{"formula": "Al18Zn2Hf3Mg(001) surface", "sg": "Pmm2", "xc": "r2SCAN meta-GGA", "r²SCAN ΔE_ads(H) [eV]": 0.05, "r²SCAN ΔE_ads(N) [eV]": -1.63, "r2SCAN adsorption energy of H relative to that of N [eV]": 1.68}
{"formula": "SnPdTa6(001) surface", "sg": "Pmma", "case": "slab: large", "xc": "r2SCAN meta-GGA", "r²SCAN ΔE_ads(H) [eV]": -0.11}
{"formula": "Cu8Y(100) surface", "sg": "Immm", "xc": "r2SCAN meta-GGA", "r²SCAN ΔE_ads(H) [eV]": -0.75, "r²SCAN ΔE_ads(S) [eV]": -3.31, "r2SCAN adsorption energy of H relative to that of S [eV]": 2.56}
{"formula": "CoNi5Sn2", "sg": "Amm2", "case": "(001) surface, slab: large", "xc": "r2SCAN meta-GGA", "r²SCAN ΔE_ads(H) [eV]": -0.60, "r²SCAN ΔE_ads(S) [eV]": -1.84, "r2SCAN adsorption energy of H relative to that of S [eV]": 1.23}
{"formula": "NiAs-type MnSb", "sg": "P63/mmc", "case": "(10-12) surface, slab: large", "xc": "r2SCAN meta-GGA", "r²SCAN ΔE_ads(H) [eV]": -0.06, "r2SCAN-calculated adsorption energy E_ads for CO [eV]": -0.60, "atomic hydrogen adsorption energy minus CO adsorption energy from the r²SCAN meta-GGA [eV]": 0.54}
{"formula": "IrNi40Te32(001) surface", "sg": "Pm", "case": "slab: large", "xc": "r2SCAN meta-GGA", "r²SCAN ΔE_ads(H) [eV]": -0.44, "r²SCAN ΔE_ads(S) [eV]": 0.36, "r2SCAN adsorption energy of H relative to that of S [eV]": -0.80}
{"formula": "palladium ditelluride (PdTe2)", "sg": "Pa-3", "case": "(100) face, slab: large", "xc": "r2SCAN meta-GGA", "r²SCAN ΔE_ads(H) [eV]": 0.40, "r2SCAN-calculated adsorption energy E_ads for CO [eV]": -0.26, "atomic hydrogen adsorption energy minus CO adsorption energy from the r²SCAN meta-GGA [eV]": 0.66}
{"formula": "Zn5Ni6Sb2(0001) surface", "sg": "R-3m", "case": "slab: large", "xc": "r2SCAN meta-GGA", "r²SCAN ΔE_ads(H) [eV]": 0.36, "r2SCAN-calculated adsorption energy E_ads for CO [eV]": -0.27, "atomic hydrogen adsorption energy minus CO adsorption energy from the r²SCAN meta-GGA [eV]": 0.63}
{"formula": "SnCdRh(111) surface", "sg": "F-43m", "xc": "r2SCAN meta-GGA", "r²SCAN ΔE_ads(H) [eV]": -0.31, "r²SCAN ΔE_ads(S) [eV]": -0.80, "r2SCAN adsorption energy of H relative to that of S [eV]": 0.50}
{"formula": "Ti5C4N", "sg": "I4/m", "case": "slab: large", "xc": "r2SCAN meta-GGA", "r²SCAN ΔE_ads(H) [eV]": -0.28}
{"formula": "ordered NiGe0.5Si0.5(100) surface", "sg": "P21/c", "case": "slab: large", "xc": "r2SCAN meta-GGA", "r²SCAN ΔE_ads(H) [eV]": -0.28, "r²SCAN ΔE_ads(O) [eV]": 0.65, "r2SCAN adsorption energy of H relative to that of O [eV]": -0.92}
{"formula": "PdPtSb2Se2", "sg": "P21", "case": "(100) surface, slab: large", "xc": "r2SCAN meta-GGA", "r²SCAN ΔE_ads(H) [eV]": -0.08, "r2SCAN-calculated adsorption energy E_ads for OOH [eV]": 4.15, "atomic hydrogen adsorption energy minus OOH adsorption energy from the r²SCAN meta-GGA [eV]": -4.23}
{"formula": "Bi4Pb3Pd3(110) surface", "sg": "I422", "case": "slab: large", "xc": "r2SCAN meta-GGA", "r²SCAN ΔE_ads(H) [eV]": -0.10, "r2SCAN-calculated adsorption energy E_ads for CO [eV]": -0.95, "atomic hydrogen adsorption energy minus CO adsorption energy from the r²SCAN meta-GGA [eV]": 0.86}
{"formula": "ScTaC2", "sg": "Fd-3m", "case": "(100) surface", "xc": "r2SCAN meta-GGA", "r²SCAN ΔE_ads(H) [eV]": -0.75, "r²SCAN ΔE_ads(Cl) [eV]": -0.88, "r2SCAN adsorption energy of H relative to that of Cl [eV]": 0.14}
{"formula": "CoNi8Cu6", "sg": "I4/m", "case": "(123) surface", "xc": "r2SCAN meta-GGA", "r²SCAN ΔE_ads(H) [eV]": -0.70, "r²SCAN ΔE_ads(S) [eV]": -2.27, "r2SCAN adsorption energy of H relative to that of S [eV]": 1.57}
{"formula": "Ga2NiCo(110) surface", "sg": "Fm-3m", "case": "slab: large", "xc": "r2SCAN meta-GGA", "r²SCAN ΔE_ads(H) [eV]": -0.20, "r2SCAN-calculated adsorption energy E_ads for CH3 [eV]": 1.05, "atomic hydrogen adsorption energy minus CH3 adsorption energy from the r²SCAN meta-GGA [eV]": -1.25}
{"formula": "Mn3Fe2", "sg": "R-3m", "case": "(01-15) surface", "xc": "r2SCAN meta-GGA", "r²SCAN ΔE_ads(H) [eV]": -0.70}
{"formula": "Pt4HgTe3(100) surface", "sg": "Cm", "xc": "r2SCAN meta-GGA", "r²SCAN ΔE_ads(H) [eV]": -0.14}
{"formula": "Al8Cu6Ni(110) surface", "sg": "Pm-3m", "case": "slab: large", "xc": "r2SCAN meta-GGA", "r²SCAN ΔE_ads(H) [eV]": -0.19, "r²SCAN ΔE_ads(S) [eV]": -1.67, "r2SCAN adsorption energy of H relative to that of S [eV]": 1.48}
{"formula": "Bi8ZnNi7Mg8(111) surface", "sg": "F-43m", "xc": "r2SCAN meta-GGA", "r²SCAN ΔE_ads(H) [eV]": -0.72}
{"formula": "GaMo3Si5(010) surface", "sg": "Fdd2", "xc": "r2SCAN meta-GGA", "r²SCAN ΔE_ads(H) [eV]": -0.29}
{"formula": "HfTi2Hg4", "sg": "I4/mmm", "case": "(001) surface, slab: large", "xc": "r2SCAN meta-GGA", "r²SCAN ΔE_ads(H) [eV]": 0.32, "r2SCAN-calculated adsorption energy E_ads for OH [eV]": 0.29, "atomic hydrogen adsorption energy minus OH adsorption energy from the r²SCAN meta-GGA [eV]": 0.03}
{"formula": "IrRuMgLiSi2(010) surface", "sg": "P2221", "case": "slab: large", "xc": "r2SCAN meta-GGA", "r²SCAN ΔE_ads(H) [eV]": -0.48, "r2SCAN-calculated adsorption energy E_ads for CO [eV]": -0.77, "atomic hydrogen adsorption energy minus CO adsorption energy from the r²SCAN meta-GGA [eV]": 0.29}
{"formula": "Cu6Sn5", "sg": "C2/m", "case": "slab: large", "xc": "r2SCAN meta-GGA", "r²SCAN ΔE_ads(H) [eV]": -0.26, "r2SCAN-calculated adsorption energy E_ads for CO [eV]": -0.89, "atomic hydrogen adsorption energy minus CO adsorption energy from the r²SCAN meta-GGA [eV]": 0.63}
{"formula": "CuNi2Nb(112) surface", "sg": "I4/mmm", "case": "slab: large", "xc": "r2SCAN meta-GGA", "r²SCAN ΔE_ads(H) [eV]": -0.95, "r²SCAN ΔE_ads(N) [eV]": -1.48, "r2SCAN adsorption energy of H relative to that of N [eV]": 0.54}
{"formula": "Mn2FeRu5", "sg": "Amm2", "case": "(100) surface, slab: large", "xc": "r2SCAN meta-GGA", "r²SCAN ΔE_ads(H) [eV]": -0.77, "r2SCAN-calculated adsorption energy E_ads for OH [eV]": -0.84, "atomic hydrogen adsorption energy minus OH adsorption energy from the r²SCAN meta-GGA [eV]": 0.07}
{"formula": "Ir2GaO6(10-10) surface", "sg": "P321", "xc": "r2SCAN meta-GGA", "r²SCAN ΔE_ads(H) [eV]": -1.42, "r2SCAN-calculated adsorption energy E_ads for CH3 [eV]": -0.10, "atomic hydrogen adsorption energy minus CH3 adsorption energy from the r²SCAN meta-GGA [eV]": -1.32}
{"formula": "CsNiRhGe2", "sg": "I-4m2", "case": "(001) surface, slab: large", "xc": "r2SCAN meta-GGA", "r²SCAN ΔE_ads(H) [eV]": 0.13, "r2SCAN-calculated adsorption energy E_ads for CO [eV]": -0.35, "atomic hydrogen adsorption energy minus CO adsorption energy from the r²SCAN meta-GGA [eV]": 0.48}
{"formula": "Nb4TiSe8(0001) surface", "sg": "P63/mmc", "case": "slab: large", "xc": "r2SCAN meta-GGA", "r²SCAN ΔE_ads(H) [eV]": -0.29}
{"formula": "IrNiSi4", "sg": "Aea2", "xc": "r2SCAN meta-GGA", "r²SCAN ΔE_ads(H) [eV]": -0.61}
{"formula": "PtNiKGe2(001) surface", "sg": "F222", "case": "slab: large", "xc": "r2SCAN meta-GGA", "r²SCAN ΔE_ads(H) [eV]": 0.11, "r2SCAN-calculated adsorption energy E_ads for CO [eV]": -0.69, "atomic hydrogen adsorption energy minus CO adsorption energy from the r²SCAN meta-GGA [eV]": 0.80}
{"formula": "SnCuTi(10-12) surface", "sg": "P63mc", "case": "slab: large", "xc": "r2SCAN meta-GGA", "r²SCAN ΔE_ads(H) [eV]": -0.79}